Zr on Sc's site in ScAlO3 perovskite [Pnma] was studied in r²SCAN with HSE06 band edges (remark: further charges may be stable), where its unpaired electrons (charge +1) equals 0.00 and its unpaired electrons (charge 0) equals 1.
Within r²SCAN with HSE06 band edges, N on O's site in MgZnO2 [P3m1] (site 1a at 0 0 0.61, in the growth that favours it most) is found to have a formation energy with Fermi level in mid gap of 2.62 eV.
Within r²SCAN with HSE06 band edges, an In-on-Au antisite defect in AuInS [P21/c, monoclinic] is found to have an emission width at 300 K (hole capture at charge +1) of 0.27 eV.
The Sc self-interstitial in Sc2GeSe4 [Fd-3m, cubic] was studied in r²SCAN+rVV10 with HSE06 band edges, where its unpaired electrons (charge +3) equals 0.00, its unpaired electrons (charge +2) equals 1, its unpaired electrons (charge +1) equals 0.00 and its unpaired electrons (charge 0) equals 1.
Within DFT (r2SCAN), the (111) surface of GdCu4In [F-43m] (ending in 3 Cu over Gd) is found to have a work function of 4.87 eV.
Within DFT (r2SCAN), the YAl(001) surface [Cmcm, orthorhombic] (YAl termination above YAl) is found to have a tensile surface stress averaged over directions of 0.9 N/m.
A (010)-oriented surface of calcium tungstate (CaWO4) [P2/c, monoclinic] (2 O termination above Ca) was studied in DFT (r2SCAN), where its surface energy equals 0.42 J/m².
Within DFT (r2SCAN), the BaRh2GeP(101) surface [I4mm, tetragonal] (half a plane of Ba termination above Rh) is found to have a work function of 2.78 eV.
Within hybrid DFT (HSE06), the (110) surface of M-Nb2O5 [I4/mmm] (ending in 4 O over 3 O, from the bulk band edges) is found to have an electron affinity of 4.20 eV. Experiment gives Nb2O5 (phase not stated) an electron affinity of 4.25 eV (from conduction band minimum versus vacuum).
Within hybrid DFT (HSE06), the (001) surface of WO3 [P-421m] (ending in half a plane of O over W, from the bulk band edges) is found to have an ionization potential of 8.70 eV.
the monoclinic copper(II) fluoride(100) surface (F termination above Cu, from the bulk band edges) was studied in DFT (r2SCAN), where its electron affinity equals 5.83 eV.
The random-alloy phase of CoxFe1−xB (x = 0.5) [Pnma, orthorhombic] was studied in DFT (r2SCAN), where its volume equals 7.8 Å³ per atom.
LaLuO3 [Pnma] was studied in DFT (r2SCAN), where its energy above hull equals 0.0 meV/atom, its cohesive energy equals 7.14 eV/atom and its density equals 8.21 g/cm³.
In2Se5 [Cc, monoclinic] was studied in r²SCAN+rVV10, where its theoretical layer band gap equals 1.92 eV and its theoretical layer least direct gap equals 2.05 eV.
A Pd-on-Mg antisite defect in MgPdPt2O6 [Cmmm, orthorhombic] was studied in hybrid DFT (HSE06), where its transition level above valence band (+1/0) equals 0.56 eV, its transition level below conduction band (+1/0) equals 1.61 eV, its transition level above valence band (0/-1) equals 2.02 eV and its transition level below conduction band (0/-1) equals 0.15 eV.
AgVOF4 [P21/c, monoclinic] was studied in DFT (r2SCAN), where its volume equals 13.0 Å³ per atom.
A H interstitial in K6Na3GaSb4 [P63/mmc, hexagonal] (in the growth regime where the defect forms most readily) was studied in r²SCAN+rVV10 with HSE06 band edges, where its formation energy with Fermi level at valence band top (charge +1) equals 0.61 eV, its formation energy with Fermi level at valence band top (charge 0) equals 1.76 eV and its formation energy with Fermi level at valence band top (charge -1) equals 2.16 eV.
the Ce3CI5(011) surface [P-1, triclinic] (I termination above I, I, Ce, Ce and CeI) was studied in DFT (r2SCAN), where its outer atoms move out from slab middle (I) equals 0.04 Å.
Within r²SCAN with HSE06 band edges, a Cd-on-Ga antisite defect in AgCd2GaS4 [I-42m, tetragonal] is found to have a transition level above valence band (0/-1) of 0.18 eV and a transition level below conduction band (0/-1) of 1.92 eV.
the Hf5NbC6(010) surface [C2/m, monoclinic] (Hf2C2 termination above HfNbC2) was studied in DFT (r2SCAN), where its tensile surface stress averaged over directions equals 1.0 N/m.
Within r²SCAN with HSE06 band edges, a vacant Ge site in Dy3AgGeS7 [P63, hexagonal] (remark: further charges may be stable; 4f levels left out) is found to have a transition level above valence band (+2/0) of 1.11 eV, a transition level below conduction band (+2/0) of 1.81 eV, a transition level above valence band (0/-2) of 1.32 eV, a transition level below conduction band (0/-2) of 1.60 eV, a transition level above valence band (-2/-4) of 1.68 eV and a transition level below conduction band (-2/-4) of 1.24 eV.
Within DFT (r2SCAN), the A-site-ordered perovskite YCu3Mn4O12(110) surface [Im-3, cubic] (2 O termination above O) is found to have a work function of 5.89 eV.
O on Bi's site in Hf2RuPdBi2 [I-42d] was studied in r²SCAN with HSE06 band edges, where its transition level above valence band (0/-1) equals 0.01 eV, its transition level below conduction band (0/-1) equals 0.54 eV, its transition level above valence band (-1/-2) equals 0.43 eV and its transition level below conduction band (-1/-2) equals 0.12 eV.
Fe on Cu's site in SrCu2O4 [I41/a] (in equilibrium with the phases into which the crystal would decompose) was studied in r²SCAN with HSE06 band edges (remark: further charges may be stable), where its formation energy with Fermi level at valence band top (charge +1) equals -0.91 eV.